Calculated properties

| Compound | Symmetry | Method | Reciprocal screening length [Å⁻¹] |
|---|---|---|---|
| tetragonal Ag2AlBSe4 | I-4 | a fit to the RPA's screening (on r²SCAN's bands) | 1.25 |
| rhombohedral Al3Mg3N5 | R3m | a fit to the RPA's screening (on r²SCAN's bands) | 1.33 |
| cubic Bi2O7Ti2 | Fd-3m | a fit to the RPA's screening (on r²SCAN's bands) | 1.37 |
| rhombohedral Cd3Ge2MgSe3Te3 | R3m | a fit to the RPA's screening (on r²SCAN's bands) | 1.14 |
| ZrSiO4 | I41/amd | a fit to the RPA's screening (on r²SCAN's bands) | 1.46 |
| trigonal CdI | P-3m1 | a fit to the RPA's screening (on r²SCAN's bands) | 1.14 |
| cubic KNaO6Ta2 | Fm-3m | a fit to the RPA's screening (on r²SCAN's bands) | 1.37 |
| BeSiB2As4 | I-4 | a fit to the RPA's screening (on r²SCAN's bands) | 1.30 |
| tetragonal HfO4Si | I4_1/amd | a fit to the RPA's screening (on r²SCAN's bands) | 1.48 |
| tetragonal AlGa2InSb4 | P-42m | a fit to the RPA's screening (on r²SCAN's bands) | 1.14 |
| rhombohedral Nb3O6Y | R32 | a fit to the RPA's screening (on r²SCAN's bands) | 1.40 |
| orthorhombic NNbO | Pbca | a fit to the RPA's screening (on r²SCAN's bands) | 1.47 |
| monoclinic Ga15P5Se11 | Cm | a fit to the RPA's screening (on r²SCAN's bands) | 1.21 |
| orthorhombic O3SeSi2 | Ima2 | a fit to the RPA's screening (on r²SCAN's bands) | 1.24 |
| Ga3AsSe2 | P3m1 | a fit to the RPA's screening (on r²SCAN's bands) | 1.20 |
| zircon-type O4ScV | I4_1/amd | a fit to the RPA's screening (on r²SCAN's bands) | 1.42 |
| tetragonal CsO3Ta | P4mm | a fit to the RPA's screening (on r²SCAN's bands) | 1.32 |
| Ag2CuPO4 | P1 | a fit to the RPA's screening (on r²SCAN's bands) | 1.42 |
| Mg2AlF7 | C2/m | a fit to the RPA's screening (on r²SCAN's bands) | 1.48 |
| Lu2O2Se | P63/mmc | a fit to the RPA's screening (on r²SCAN's bands) | 1.41 |
| orthorhombic MgO2Sr | Pnma | a fit to the RPA's screening (on r²SCAN's bands) | 1.38 |
| tetragonal GeMgP2 | P-4m2 | a fit to the RPA's screening (on r²SCAN's bands) | 1.20 |
| perovskite F3MgNa | Pnma | a fit to the RPA's screening (on r²SCAN's bands) | 1.48 |
| wurtzite MgTe | P6_3mc | a fit to the RPA's screening (on r²SCAN's bands) | 1.09 |
| CuCd2AlTe4 | I-4 | a fit to the RPA's screening (on r²SCAN's bands) | 1.15 |
| orthorhombic B3BeNaO6 | Pna2_1 | a fit to the RPA's screening (on r²SCAN's bands) | 1.39 |
| trigonal As3Li5MgZn | P3m1 | a fit to the RPA's screening (on r²SCAN's bands) | 1.15 |
| Ag2SeO3 | P21/c | a fit to the RPA's screening (on r²SCAN's bands) | 1.41 |
| cubic PbS4Sr3 | Pm-3m | a fit to the RPA's screening (on r²SCAN's bands) | 1.21 |
| monoclinic AlBe2F7 | C2 | a fit to the RPA's screening (on r²SCAN's bands) | 1.52 |
| orthorhombic PbS5Sn2 | Pnma | a fit to the RPA's screening (on r²SCAN's bands) | 1.22 |
| monoclinic AlBO3 | C2/m | a fit to the RPA's screening (on r²SCAN's bands) | 1.57 |